{"formula": "TaWMo3", "sg": "#8", "case": "(010) face, 6.7 Å slab", "xc": "DFT-PBEsol", "E_vac − E_F [eV]": 4.79}
{"formula": "HfPtZn", "sg": "Cmcm", "case": "(100) surface, 8.6 Å film", "xc": "DFT (r2SCAN)", "surface energy per unit area [J m⁻²]": 2.02}
{"formula": "Ru5Rh2Al7", "sg": "#10", "case": "copper replacing ruthenium (site 2 of 3), 1-in-10 replacement", "xc": "DFT (LDA)", "remark": "doubtful: it includes the strain energy of another functional's geometry", "ΔE_sub [eV]": 0.17}
{"formula": "RbZn4P3", "sg": "R-3m", "case": "S substituting for P (4-fold site), 1 in 12", "xc": "DFT-PBEsol", "ΔE_sub [eV]": -0.80}
{"formula": "FeGe2", "case": "(100) film, about 9 Å thick, with Sn for the outermost Ge", "xc": "PBEsol+DMFT", "maximum dynamically screened moment of a d shell in the paramagnetic state [μB]": 1.007, "maximum instantaneous local moment of a d shell [μB]": 1.952, "mass enhancement m*/m": 2.399}
{"formula": "Cu8GaAl2", "sg": "#2", "case": "(100) face, 10.6 Å slab", "xc": "hybrid DFT (HSE06)", "remark": "doubtful: it includes the strain energy of another functional's geometry", "surface energy per unit area [J m⁻²]": 1.57}
{"formula": "RbCeSe2", "sg": "#166", "case": "(11-20) face, 4.3 Å slab", "xc": "DFT-PBEsol", "surface energy per unit area [J m⁻²]": 0.49}
{"formula": "Mg3Zn4S2Se5", "sg": "#160", "case": "neutral magnesium vacancy (next to 1 S and 3 Se), calculated in a cell of 42 atoms", "xc": "DFT (LDA)", "calculated largest energy gap near the Fermi level [eV]": 1.262, "calculated gap between the highest occupied and lowest unoccupied levels [eV]": 0.000}
{"formula": "NaBaScSi2O7", "sg": "#11", "case": "neutral oxygen vacancy (site 3 of 5), supercell size: 24 atoms, reference: pure elements", "xc": "DFT (r2SCAN)", "formation energy [eV]": 6.18}
{"formula": "Ba6Os2N6O", "sg": "#148", "xc": "DFT (r2SCAN)", "net spin moment [μB per atom]": 0.13}
{"formula": "SrMo3W3S8", "sg": "#1", "xc": "DFT-PBEsol", "ΔE_f [eV/atom]": -0.90}
{"formula": "Co3Si", "sg": "I4/mmm", "xc": "BLYP", "net spin moment [μB per atom]": 0.64}
{"formula": "Hf5Mn4Ga", "sg": "P4/mmm", "xc": "MACE-MPA-0 (machine-learned potential)", "incompressibility [GPa]": 128}
{"formula": "Mg5Bi", "sg": "R32", "case": "(10-10) surface, 6.4 Å film", "xc": "hybrid DFT (HSE06)", "remark": "doubtful", "DOS near E_F (about ±0.2 eV) [states/eV per atom]": 0.290}
{"formula": "Cs4TeHI", "sg": "#107", "xc": "MS1", "reciprocal of the direction-averaged inverse hole effective mass [m₀]": 1.598}
{"formula": "ordered Ga0.625Al0.375As", "sg": "#160", "case": "silicon replacing aluminum (site 2 of 3), 1-in-9 replacement", "xc": "DFT (r2SCAN)", "ΔE_sub [eV]": 2.20}
{"formula": "LiInSi2O6", "sg": "C2/c", "case": "Pb substituting for In, 1 in 4", "xc": "mBEEF", "cell spin magnetic moment [μB]": 1, "highest spin magnetic moment among all atomic sites [μB]": 0.314}
{"formula": "HfTi2O", "sg": "#65", "case": "(100) face, 11.4 Å slab", "xc": "DFT (r2SCAN)", "E_vac − E_F [eV]": 4.00}
{"formula": "W5Mo", "sg": "#123", "case": "vanadium replacing tungsten (site 3 of 3), 1-in-20 replacement", "xc": "DFT (r2SCAN)", "ΔE_sub [eV]": -0.42}
{"formula": "UBC", "sg": "Cmcm", "case": "(100) surface, 3.6 Å film", "xc": "r2SCAN+SOC", "remark": "doubtful: it includes the strain energy of another functional's geometry", "surface energy per unit area [J m⁻²]": 2.59}
{"formula": "TmSeO3Cl", "sg": "#62", "case": "(010) face, 6.9 Å slab", "xc": "HISS", "EA [eV]": 3.42}
{"formula": "TiVO4", "sg": "#11", "xc": "hybrid DFT (HSE06)", "mean atomic volume [Å³ per atom]": 15.9}
{"formula": "cotunnite-type MnF2", "case": "(001) face, 10.3 Å slab", "xc": "HSEsol", "remark": "not the ground state; doubtful: the cells may differ in a second way, such as a distortion that only some of them made, so their differences needn't come from the stated change", "EA [eV]": 3.25}
{"formula": "NbTaMo7", "sg": "#42", "xc": "DFT-PBEsol", "incompressibility [GPa]": 261}
{"formula": "Mg2WRh3", "sg": "#123", "case": "neutral magnesium vacancy, supercell size: 24 atoms, reference: pure elements", "xc": "optPBE-vdW", "remark": "doubtful: it includes the strain energy of another functional's geometry", "formation energy [eV]": 2.41}
{"formula": "Ta2Nb2Mn", "sg": "#139", "case": "titanium replacing tantalum, 1-in-10 replacement", "xc": "hybrid DFT (HSE06)", "remark": "doubtful: it includes the strain energy of another functional's geometry", "ΔE_sub [eV]": 0.24}
{"formula": "La3Cu4Al3In", "sg": "#160", "xc": "PET-OMat-S (machine-learned potential)", "incompressibility [GPa]": 71}
{"formula": "Li2NbO3", "sg": "C2/m", "case": "V substituting for Nb, 1 in 6", "xc": "hybrid DFT (HSE06)", "unit-cell parameter a [Å]": 5.173, "b lattice parameter [Å]": 8.820, "lattice parameter c [Å]": 5.198, "average nearest-neighbor distance at the 6-coordinate dopant site [Å]": 2.021, "lattice volume change on a per-atom basis [%]": -1.226}
{"formula": "In2SnSe", "sg": "#122", "case": "(110) face, 9.0 Å slab", "xc": "TASK", "IP [eV]": 4.64}
{"formula": "AgZn2GaO4", "sg": "#121", "case": "(100) face, 4.8 Å slab", "xc": "HISS", "calculated E_g (direct) [eV]": 2.996}
{"formula": "ScBi3Se6", "sg": "#11", "xc": "PET-OMAD-S (machine-learned potential)", "modulus of rigidity (Hill average) [GPa]": 12.70, "Young's modulus (Voigt–Reuss–Hill average) [GPa]": 34.27, "VRH Poisson's ratio": 0.349, "polycrystalline longitudinal sound velocity [km s⁻¹]": 2.771, "v_t (polycrystal) [km s⁻¹]": 1.335, "Debye characteristic temperature from elastic data [K]": 149.5}
{"formula": "Ag3Al", "sg": "#12", "case": "(100) face, 8.0 Å slab", "xc": "hybrid DFT (HSE06)", "remark": "doubtful: the cells may differ in a second way, such as a distortion that only some of them made, so their differences needn't come from the stated change", "DOS near E_F (about ±0.2 eV) [states/eV per atom]": 0.312}